First-principles data

compound, space group, system, method, remark, highest zone-center phonon [cm-1]
CaRhNiGa2, I-4m2, -, SevenNet-l3i5 (machine-learned potential), without LO-TO splitting, 257
ZrSnCl₆, R3̄, +0.8% uniaxial strain along [0001], HSE06, without LO-TO splitting, 326